Simulation summary

Crystal & Symmetry & Case & experiment & Method & Remark & Surface energy [J/m²] \\
\hline
CoCu3 & C2/c & (0 0 1) surface, thickness t = 5.3 Å & - & DFT (PBE) & doubtful: it includes the strain energy of another functional's geometry & 2.11 \\
Al2CS & R-3m & (11-20) surface, thickness t = 8.0 Å & - & PBE+D4 & doubtful: it includes the strain energy of another functional's geometry & 1.97 \\
brookite (titanium(IV) oxide) & - & (0 1 0) surface, thickness t = 4.6 Å & TiO2 (brookite, Pbca): mean surface energy 1 J/m² (calorimetry) & DFT (PBEsol) & - & 0.79 \\
CuTaZr & I4mm & (1 0 0) surface, thickness t = 4.3 Å & - & PET-MAD-S 1.6 (machine-learned potential) & - & 2.14 \\
LaNiPtSi2 & I4mm & (1 0 0) surface, thickness t = 4.2 Å & - & DFT (PBEsol) & - & 1.56 \\
MoFe2B4 & Immm & (001) surface, 12.5 Å film & - & optB86b-vdW & doubtful: it includes the strain energy of another functional's geometry & 2.83 \\
KNbS2 & P63/mmc & (11-20) surface, 3.4 Å film & - & DFT (PBE) & doubtful: it includes the strain energy of another functional's geometry & 0.69 \\
FeB-type TiSi & Pnma & (001) surface, 9.9 Å film & - & DFT (r2SCAN) & doubtful: it includes the strain energy of another functional's geometry & 2.57 \\
Al2CaSi2 & P-3m1 & (11-20) surface, thickness t = 8.3 Å & - & PBE+D4 & doubtful: it includes the strain energy of another functional's geometry & 1.06 \\
zinc germanium dinitride & P3m1 & (11-20) surface, thickness t = 4.8 Å & - & PET-MAD-S 1.6 (machine-learned potential) & - & 1.45 \\
TiW2 & Fmmm & (0 0 1) surface, thickness t = 13.3 Å & - & DFT (PBEsol) & - & 3.27 \\
fcc cobalt metal & - & (1 1 1) surface, thickness t = 6.0 Å & Co (Fm-3m): mean surface energy 2.282 J/m² (high temperature, near melting point) & MACE-MPA-0 (machine-learned potential) & - & 2.26 \\
GeIrNb & Pnma & (0 0 1) surface, thickness t = 11.2 Å & - & PET-OMAD-S (machine-learned potential) & - & 2.45 \\
Al4PdZn & R-3m & (11-20) surface, thickness t = 6.2 Å & - & PET-MAD-S 1.6 (machine-learned potential) & - & 1.34 \\
GeNiPdSi & Pmn2_1 & (1 0 0) surface, thickness t = 8.4 Å & - & PET-OMat-S (machine-learned potential) & - & 1.21 \\
O5Sn2Zn & Cmcm & (0 0 1) surface, thickness t = 15.6 Å & - & DFT (PBE) & - & 1.49 \\
Hf2N4TiZr & C2/m & (0 1 0) surface, thickness t = 4.7 Å & - & DFT (r2SCAN) & - & 2.97 \\
Co2NiSi6 & Immm & (0 0 1) surface, thickness t = 22.5 Å & - & MACE-MPA-0 (machine-learned potential) & - & 1.52 \\
Cd2SSe & P4/mmm & (1 1 0) surface, thickness t = 10.9 Å & - & RPBE & doubtful: it includes the strain energy of another functional's geometry & 0.03 \\
GePdPtSi & P2_1/m & (0 0 1) surface, thickness t = 6.1 Å & - & DFT (PBEsol) & - & 1.22 \\
AlAs2Ga2P & Imm2 & (1 0 0) surface, thickness t = 6.0 Å & - & DFT (PBE) & - & 0.71 \\
AuCuSn2 & P-3m1 & (11-20) surface, 8.5 Å film & - & DFT (PBE) & doubtful: it includes the strain energy of another functional's geometry & 0.65 \\
α-titanium & - & (0001) surface, thickness t = 4.6 Å & Ti (P63/mmc): mean surface energy 1.7 J/m² & CHGNet 0.3.0 (machine-learned potential) & - & 0.65 \\
Mo2Ta3 & Fmmm & (0 1 0) surface, thickness t = 4.6 Å & - & EAM (force field) & - & 2.04 \\
B2MgO6Sr2 & C2/m & (1 0 0) surface, thickness t = 11.8 Å & - & RPBE & doubtful: it includes the strain energy of another functional's geometry & 0.87 \\
AlAu & P2_1/m & (1 0 0) surface, thickness t = 19.1 Å & - & MACE-MPA-0 (machine-learned potential) & doubtful & 1.00 \\
C2ScV & R-3m & (10-10) surface, thickness t = 4.4 Å & - & DFT (PBE) & - & 2.82 \\
In2N5Sc3 & C2/m & (1 0 0) surface, thickness t = 4.6 Å & - & DFT (r2SCAN) & - & 2.57 \\
LiNbO3-type magnesium metasilicate & - & (11-20) surface, thickness t = 9.8 Å & - & PET-OMat-S (machine-learned potential) & - & 1.00 \\
cubic BAs & F-43m & (110) surface, 8.4 Å film & - & DFT (LDA) & doubtful: it includes the strain energy of another functional's geometry & 1.83 \\
PtO & P42/mmc & (101) surface, 5.3 Å film & - & DFT (r2SCAN) & - & 0.98 \\
C2SiTi & P6_3mc & (11-20) surface, thickness t = 8.0 Å & - & DFT (PBEsol) & doubtful: it includes the strain energy of another functional's geometry & 1.97 \\